bixbyite scandium oxide, vacancy-assisted diffusion of substitutional Al on Sc sites, path: the lowest for long-range travel, charge -3 by DFT-PBEsol (remark: a rival form or path lies close; the pair may not be bound; not checked against measurements) => lowest principal value of the elastic dipole difference, saddle point minus orientation-averaged ground state (positive = expansive) -8.0 eV, middle principal value of the elastic dipole difference between the transition state and the orientational average of the ground state, positive for expansion 0.8 eV, largest eigenvalue of ΔP$_{ij}$ = P$_{ij}$(saddle) − ⟨P$_{ij}$(ground state)⟩ averaged over orientations (positive for lattice expansion) 8.9 eV
decomposition of AlCl3* to AlCl2* + Cl* over Al/Rh-terminated RhAl(110) in the presence of preadsorbed atomic fluorine (11.9 atoms/nm²), surface cell area 1.01 nm² by rev-vdW-DF2 (remark: this method missed its lab check on clean surfaces' barriers; the surface itself rearranges; counts from the reactant's rearranged layer; may include a further rebuilding of the surface; it binds differently on the clean surface) => E$_{TS}$(covered) − E$_{TS}$(clean), both relative to the gas phase 0.34 eV
SiH$_{3}$ adsorbed on Si-terminated IrSi(011) (b < a < c) precovered with 5.1 F nm⁻², A = 1.57 nm² by RPBE//rev-vdW-DF2 (remark: the same calculation in rev-vdW-DF2 missed its lab check on clean surfaces) => E$_{f}$ (vs. SiH$_{4}$(g), H$_{2}$(g)) -0.93 eV
low-density a-InGaZnO$_{4}$ (ρ = 5.24 g/cm³), nearest metal to an H on metal at an O vacancy holding one H (charge -1; with two electrons trapped on metals) by LAK ΔSCF on r2SCAN geometries (remark: not checked against measurements; a learned potential made the glass; some sites may ionize in a larger cell; most sites are probably less stable than at charge +1) => Zn 2p ΔBE spread (1σ over the 12 selected sites that are Zn) 0.36 eV
surface reaction SiCl$_{4}$* → SiCl$_{3}$* + Cl* over NiSi(111) (Ni/Si termination) at an iPr-amd coverage of 1.3 per nm², 1.54 nm² cell, iPr-amd: N,N'-diisopropylacetamidinate by rev-vdW-DF2 (remark: this method missed its lab check on clean surfaces' barriers; DFT didn't follow the whole path; the clean surface's cell may differ in width) => E$_{TS}$(covered) − E$_{TS}$(clean), both relative to the gas phase -0.07 eV
Si(100)-(2×1), with one NH2 and one H on each dimer, and every NH2 on the same side of the row, reaction N-H* + Sn(NMe2)4 → N-Sn(NMe2)3* + HNMe2 (first ligand exchange), 1.18 nm² cell by HSE06-D3(BJ)//r2SCAN+rVV10 with a ωB97M-V cluster correction (remark: not checked against measurements) => reactant adsorption energy (negative if bound) -0.92 eV, net energy change from isolated reactants to isolated products -0.67 eV, reaction energy ΔE$_{r}$ before product desorption, referenced to the separated reactants -0.85 eV, E$_{des}$ of the gas-phase product 0.18 eV
ordered Hf$_{0.5}$Zr$_{0.5}$O$_{2}$ (space group Pc, No. 7), N$_{\mathrm{i}}$ center, total magnetic moment 1 μB for q = +4 and 0 μB for q = +3, metastable configuration at q = +4 by HISS (remark: one charge is never the lowest (negative U); the host also self-traps holes; such barriers missed their lab check, and real ones can be far lower) => classical hole trapping barrier from configuration-coordinate potential energy curves, defect charge +3 before capture 0.09 eV
grain boundary diffusion of Cl in bcc Mo along the Σ5(210)[001] symmetric tilt boundary by DFT-PBEsol (remark: the same calculation in r2SCAN missed its lab check; may depend on the cell's width) => ΔE$_{seg}$ (reference: most stable solute site in bulk Mo, negative = segregation favored) -2.37 eV
the aqueous cleavage of the Ge-Si bond of GeH2-Si on an edge of a ten-atom cage cut from silicon and capped with H, as on a (100) face, with Si elsewhere (a cluster model of SiGe) by OH⁻, 3 further explicit waters, etchant at 1 mol/L, direct path with no adduct by ωB97M-V/SMD//B3LYP-D4 (remark: this method missed its lab check; ωB97M-V's barriers for Ge and SiGe are far above those from measured etch rates) => contribution of the gas-phase electronic energy to Δ‡G at T = 25 °C -26.8 kJ mol⁻¹, ΔΔG‡_solv (continuum model, 25 °C) 90.8 kJ mol⁻¹, ZPE correction to the activation free energy at 25 °C -3.4 kJ mol⁻¹, finite-temperature enthalpy correction to the Gibbs free energy barrier (without ZPVE) at 25 °C -0.6 kJ mol⁻¹, entropy correction (-TΔS) to the Gibbs activation energy at 25 °C 56.3 kJ mol⁻¹
the aqueous cleavage of the Si-N bond of SiF2-NH in the ring SiF2NH(SiH2NH) (a cluster model of silicon nitride) by F⁻, 3 further explicit waters, etchant at 1 mol/L, associative path by DLPNO-CCSD(T)/CBS//B3LYP-D4 plus ωB97M-V/SMD solvation (remark: this method missed its lab check) => ΔG(separated reactants → reactant complex) at 25 °C 31.6 kJ mol⁻¹, ΔG$_{TS1}$ relative to the sum of the isolated reactants (Si–F bond making, T = 25 °C) 33.8 kJ mol⁻¹, G(first intermediate, adduct) − G(separated reactants) at 25 °C -12.7 kJ mol⁻¹, Gibbs free energy of the second transition state (H transfer) relative to the separated reactants at 25 °C 9.0 kJ mol⁻¹, ΔG of the second intermediate vs. separated reactants (adduct, 25 °C) -1.3 kJ mol⁻¹, ΔG(INT3, adduct) vs. separated reactants at 25 °C -1.8 kJ mol⁻¹
alpha-quartz SiO2 (space group P3221), S on O's site next to Sn on Si's site, charge -1, spin 1/2, about C1 symmetry, nucleus: S with 1 Si at 2.04 Å and 1 Sn at 2.49 Å, part of the defect, 2.49 Å from the atom with the most spin by hybrid DFT (HSE06) (remark: the isotropic part lacks core polarization) => ³³S Fermi contact hyperfine coupling 40.4 MHz, anisotropic ³³S hyperfine parameter b (A∥ = a + 2b) 31.2 MHz
CoCp2 adsorbed on Co/Si-terminated CoSi(100) precovered with 5.1 CH3 per nm², 1.56 nm² cell by r2SCAN+rVV10//rev-vdW-DF2 (remark: the same calculation in rev-vdW-DF2 missed its lab check on clean surfaces; the slab's lower magnetic state isn't used) => binding energy to the surface (negative if bound) -0.64 eV
amorphous InZnO_x (In/Zn = 1/3), O atom (bonded to 2 In and 2 Zn; 3.50 Å from the defect) at interstitial H (charge -1; as a hydroxyl; nearest metals In at 2.5 Å, Zn at 2.5 Å, Zn at 2.6 Å, Zn at 2.6 Å and Zn at 2.7 Å) by DFT (r2SCAN) (remark: not checked against measurements; a learned potential made the glass; it may ionize in a larger cell; metals trap two of the electrons, and in HSE06 such forms are almost never as stable as charge +1; includes a lasting rearrangement of the glass; without the cell's charged background, about 0.2 eV higher per unit of positive charge; with the core hole its sign may differ) => initial-state O 1s binding energy relative to the average for oxygen in the defect-free film 0.14 eV, initial-state O 1s core-level shift (CLS) from the same atom's binding energy in the pristine structure -0.02 eV
amorphous indium gallium zinc oxide with an atomic ratio of In:Ga:Zn = 2:1:2, In atom (bonded to 6 O; 3.81 Å from the defect) at interstitial H (charge -1; as a hydroxyl; nearest metals Zn at 2.6 Å, Zn at 2.7 Å, In at 2.7 Å, Ga at 3.0 Å and Zn at 3.2 Å) by DFT (r2SCAN) (remark: not checked against measurements; a learned potential made the glass; it may ionize in a larger cell; metals trap two of the electrons, and in HSE06 such forms are almost never as stable as charge +1; includes a lasting rearrangement of the glass; without the cell's charged background, about 0.2 eV higher per unit of positive charge; with the core hole its sign may differ) => initial-state In 1s binding energy relative to the average for indium in the defect-free film -0.11 eV, initial-state In 1s core-level shift (CLS) from the same atom's binding energy in the pristine structure -0.16 eV
the reaction HCOOH* → CHOH* + O* on Ir(111) precovered with 1.2 (EtCp) per nm², 1.61 nm² cell by optB88-vdW//rev-vdW-DF2 (remark: the same calculation in rev-vdW-DF2 missed its lab check on clean surfaces' barriers; the clean surface's cell may differ in width) => E$_{TS}$(covered) − E$_{TS}$(clean), both relative to the gas phase -0.10 eV
amorphous La2Si2O7, one H2 molecule, at one cell's bottleneck, in a ring of 2 La, 4 Si and 6 O atoms, centred 1.79 Å from the nearest atom of the undisturbed glass, closest contact H to O 2.05 Å by r2SCAN+rVV10 (remark: not checked against measurements; a learned potential made the glass; bonds of the glass change) => permeation energy barrier ΔE$_{perm}$ (top of the easiest pathway through the glass, with the free gas as zero) 0.72 eV, diffusion barrier (highest point on the lowest-barrier path through the glass, relative to the lowest-energy site) 0.82 eV, zero-point energy correction to the permeation barrier 0.13 eV